According to r²SCAN+rVV10, tert-butylacetylene dicobalt hexacarbonyl on bare Ir(111) (molecularly adsorbed at 0.63 per nm²) (remark: partly dissociated, with a bond stretched by over 18%; at best metastable, as a reacted form is lower in r2SCAN+rVV10) has a shortest Co(adsorbate)-Ir(surface) bond length of 2.56 Å, a maximum change in Co–Co bond length upon adsorption of 2.214 Å, a largest Co-C bond length change upon adsorption of 1.299 Å and a maximum change in C–C bond length upon adsorption of 0.135 Å.